First-principles data

tetragonal intermetallic Ti4CoZn (space group P4/mmm, #123) by r2SCAN → absorptive part of the interband relative permittivity at 3 eV 15, absorptive part of the interband relative permittivity at 5 eV 7.2
orthorhombic intermetallic Mg3IrPd2 (space group Cmmm, #65) by r2SCAN → absorptive part of the interband relative permittivity at 0.5 eV 41, absorptive part of the interband relative permittivity at 0.75 eV 37, absorptive part of the interband relative permittivity at 1 eV 34, absorptive part of the interband relative permittivity at 1.25 eV 27, absorptive part of the interband relative permittivity at 1.5 eV 22, absorptive part of the interband relative permittivity at 2 eV 16
tetragonal molybdenum nickel silicide MoNi9Si2 (space group P4/mmm, #123) by r2SCAN → absorptive part of the interband relative permittivity at 3 eV 15, absorptive part of the interband relative permittivity at 5 eV 8.2
SrRh6SbAs3 (space group P-6m2) by r2SCAN → absorptive part of the interband relative permittivity at 0.5 eV 55, absorptive part of the interband relative permittivity at 0.75 eV 34, absorptive part of the interband relative permittivity at 1 eV 27, absorptive part of the interband relative permittivity at 1.25 eV 26, absorptive part of the interband relative permittivity at 1.5 eV 25, absorptive part of the interband relative permittivity at 2 eV 22